DFT results

Formula & System & Theory & Remark & Molecular adsorption energy (negative if bound) [eV] \\
\hline
wurtzite CoO(0001) with 5.7 bridging OH per nm² (a model of native cobalt oxide) & Hf(NO3)4 adsorbed, 1.40 nm² cell & r2SCAN+rVV10 & not checked against measurements; includes a rearrangement of the surface; the adsorbed molecule has a nearly broken bond & -2.87 \\
(-111) facet of monoclinic HfO2 bearing 2.3 terminal and 6.9 bridging chlorine atoms per square nanometer & bis(ethylbenzene)molybdenum adsorbed, 1.31 nm² cell & HSE06-D3(BJ)//r2SCAN+rVV10 & not checked against measurements; an electron probably moves on adsorption; includes the strain of a crowded layer; its electronic state is in doubt & -0.95 \\
clean copper (110) surface & MoCl5 adsorbed on a full inhibitor layer of (dimethylamino)trimethylsilane (bound by SiMe3(NMe2) → SiC5H14N* + ½ H2; 1.9 per nm²), 1.08 nm² cell & rev-vdW-DF2//r2SCAN+rVV10 & not checked against measurements; the inhibitors move aside, over an unknown barrier & -2.68 \\
amorphous Si3N4 with 4.3 NH2 and 4.3 NH per 100 Å² of surface & Mo(C6H6)2 adsorbed on a full inhibitor layer of acetylacetone (enol) (bound by Hacac + NH2* → C5H7O2* + NH3; 3.4 per nm²), less one molecule per cell,, 1.16 nm² cell & rev-vdW-DF2//r2SCAN+rVV10 & not checked against measurements; a structure isn't fully relaxed; one patch of a glass that a learned potential made; the slab has a lower form & -0.62 \\
disordered RuO2 layer on Ru(0001), with 3.8 OH per nm² (a model of ruthenium's native oxide) & H2O adsorbed on a full inhibitor layer of butanethiol (bound by BuSH + OH* → C4H9S* + H2O; 3.8 per nm²), 1.57 nm² cell & rev-vdW-DF2//r2SCAN+rVV10 & r2SCAN+rVV10 missed its lab check on layers' densities and losses; its electronic state is in doubt; one patch of a glass that a learned potential made & -0.74 \\
pristine (100) surface of TiN & (cyclopentadienyl)indium adsorbed on a full inhibitor layer of butanethiol (bound by BuSH → C4H9S* + ½ H2; 5.6 per nm²), less one molecule per cell,, 1.78 nm² cell & rev-vdW-DF2//r2SCAN+rVV10 & not checked against measurements; its electronic state is in doubt; the reference layer relaxed to a lower form & -0.34 \\
rutile SnO2(110) bearing 4.7 on-top (terminal) OH and 4.7 bridging OH per square nanometre & Mo(CO)6 adsorbed, 1.29 nm² cell & optB88-vdW//r2SCAN+rVV10 & not checked against measurements; sensitive to the slab's thickness & -0.51 \\
NH2/H-terminated Si(100)-(2×1) (one of each per dimer, all NH2 on the same side of the dimer row) & MoOCl4 adsorbed, 1.18 nm² cell & r2SCAN+rVV10 & not checked against measurements; an electron probably moves on adsorption & -1.51 \\
amorphous MoO3 with 4.1 OH per nm² (a model of molybdenum's native oxide) & H2O adsorbed on a full inhibitor layer of ethanol (bound by EtOH + OH* → C2H5O* + H2O; 3.4 per nm²), 1.46 nm² cell & r2SCAN+rVV10 & this method missed its lab check on layers' densities and losses; one patch of a glass that a learned potential made & -0.51 \\
clean tungsten (110) surface & bis(ethylcyclopentadienyl)ruthenium adsorbed on a full inhibitor layer of butanethiol (bound by BuSH → C4H9S* + ½ H2; 6.1 per nm²), less one molecule per cell,, 1.48 nm² cell & rev-vdW-DF2//r2SCAN+rVV10 & not checked against measurements; the reference layer relaxed to a lower form & -0.53 \\
clean rhodium (111) surface & bis(ethylcyclopentadienyl)ruthenium adsorbed on a full inhibitor layer of (dimethylamino)trimethylsilane (bound by SiMe3(NMe2) → SiC5H14N* + ½ H2; 2.0 per nm²), 0.99 nm² cell & optB88-vdW//r2SCAN+rVV10 & not checked against measurements; crowded by its periodic images; its electronic state is in doubt; r2SCAN+rVV10's magnetism here may be an artefact & -1.32 \\
bare WC(0001) with an outermost W layer & MoO2Cl2 adsorbed on a full inhibitor layer of (dimethylamino)trimethylsilane (bound by SiMe3(NMe2) → SiC4H12N* + CH3*; 1.1 per nm²), 0.88 nm² cell & optB88-vdW//r2SCAN+rVV10 & not checked against measurements & -3.66 \\
bare NiSi(010), in the setting Pnma, whose b is the shortest axis & tetrakis(ethylmethylamido)hafnium adsorbed, 2.26 nm² cell & r2SCAN+rVV10 & not checked against measurements; the slab has a lower form & -3.21 \\
clean ruthenium (0001) surface & bis(ethylcyclopentadienyl)ruthenium adsorbed on a full inhibitor layer of butylsilane (bound by SiH3(nBu) → SiC4H10* + H2; 6.3 per nm²), 1.57 nm² cell & optB88-vdW//r2SCAN+rVV10 & not checked against measurements; the reference layer relaxed to a lower form & -0.91 \\
amorphous WO3 with 4.1 OH per nm² (a model of tungsten's native oxide), carrying the product of O-H* + Mo(NtBu)2(NMe2)2 → O-Mo(NtBu)2(NMe2)* + HNMe2 & H2 adsorbed, 1.46 nm² cell & HSE06-D3(BJ)//r2SCAN+rVV10 & not checked against measurements; one patch of a glass that a learned potential made; the precursor's own reaction is doubtful & -0.07 \\
GaN(0001) with a mixed 3:1 OH:H2O termination, one group on every top Ga atom & Mo(CO)6 adsorbed, 1.05 nm² cell & HSE06-D3(BJ)//r2SCAN+rVV10 & not checked against measurements; the polar slab has an unscreened field; the slab has a lower form & -0.47 \\
amorphous SiO2 with 4.1 OH per nm² & bis(N,N'-diisopropylacetamidinato)manganese adsorbed on a full inhibitor layer of (dimethylamino)trimethylsilane (bound by SiMe3(NMe2) + H* → SiC3H9* + C2H7N; 2.8 per nm²), less one molecule per cell,, 1.45 nm² cell & ωB97M-V//r2SCAN+rVV10 & not checked against measurements; crowded by its periodic images; one patch of a glass that a learned potential made; the slab has a lower form & -1.04 \\
amorphous InGaZnO4 with 6.9×10¹⁴ OH/cm² & tricarbonyl(trimethylenemethane)ruthenium adsorbed on a full inhibitor layer of aniline (bound by aniline + OH* → C6H6N* + H2O; 4.3 per nm²), less one molecule per cell,, 1.16 nm² cell & HSE06-D3(BJ)//r2SCAN+rVV10 & not checked against measurements; one patch of a glass that a learned potential made; the slab has a lower form & -0.71 \\
amorphous TiO2 with 4.1×10¹⁴ OH/cm² & tetrakis(dimethylamido)titanium adsorbed on a full inhibitor layer of acetylacetone (enol) (bound by Hacac + OH* → C5H7O2* + H2O; 2.0 per nm²), 1.46 nm² cell & r2SCAN+rVV10 & not checked against measurements; one patch of a glass that a learned potential made & -1.06 \\
bare Mo(110) & MoCl5 adsorbed on a full inhibitor layer of octylphosphonic acid (bound by OctPO3H2 → PC8H18O3* + ½ H2; 5.9 per nm²), 1.54 nm² cell & optB88-vdW//r2SCAN+rVV10 & not checked against measurements; the adsorbed precursor is ionized, so this holds only at about one per cell & -1.25 \\